DFT results

* trigonal gadolinium oxyselenide [P-3m1, #164], +1.5% uniaxial strain along [0001]: WC net magnetic moment 2.80 μB/atom
* BiGaSeTe2, atomically thin sheet: r²SCAN electron affinity 4.36 eV
* orthorhombic GeN3O2Y3 [Fmm2, #42]: AM05 (remark: doubtful: it includes the strain energy of another functional's geometry) formation energy -1.86 eV/atom
* orthorhombic CaNi2PbZr [Cmmm, #65], at 2 GPa: GGA-PBEsol (remark: doubtful: the k-mesh, or the interpolation on it, may be too coarse) density of states within about 0.2 eV of the Fermi level 0.538 states/eV per atom
* fluorite-type SrCl2 [Fm-3m], -2% biaxial strain in the (001) plane: r2SCAN+D3(BJ)-ATM (remark: without LO-TO splitting) highest zone-center phonon frequency 203 cm-1
* orthorhombic HgNa2O4Si [C222_1, #20]: GGA-PBEsol (remark: doubtful: two programs disagree under PBEsol) hole mass (harmonic mean over directions) 3.369 m_e
* SnHfO2S [P4/mmm], at 4 GPa: r²SCAN lattice constant a 4.040 Å, lattice constant c 5.079 Å, density 7.235 g/cm³, mean distance to the nearest neighbour 2.291 Å, shortest distance from S to its first shell of neighbours 2.540 Å, longest distance from S to its first shell of neighbours 2.857 Å
* WMoS2Se2 [P-6m2]: PBE+D3(BJ) (remark: without LO-TO splitting) highest zone-center phonon frequency 455 cm-1
* Na3YCl6 [Fm-3m]: PBE0@PBE calculated smallest direct gap 5.920 eV
* orthorhombic AgAu2Sb [Amm2, #38]: r2SCAN+rVV10 (remark: doubtful: it includes the strain energy of another functional's geometry) formation energy 0.05 eV/atom
* rhombohedral HfN5Ti2V2 [R-3m, #166]: PET-OMat-S (machine-learned potential) volume 9.8 Å³/atom
* Ta2Cl [C2/m]: GGA-PBEsol volume 17.3 Å³/atom
* tetragonal Co3Fe2Pd3 [P4mm, #99], on the lattice of Fe2Co3Ni3: MS2 net magnetic moment 1.44 μB/atom
* hexagonal Co2OS [P-6m2, #187], at 10 GPa: r²SCAN volume 9.8 Å³/atom
* monoclinic CuITe2 [P2_1/c, #14], +4.5% shear strain between [001] and [010]: r²SCAN hole mass (harmonic mean over directions) 0.674 m_e
* monoclinic Al2HgSn [Cm, #8]: MACE-MPA-0 (machine-learned potential) (remark: doubtful; without LO-TO splitting) highest zone-center phonon frequency 261 cm-1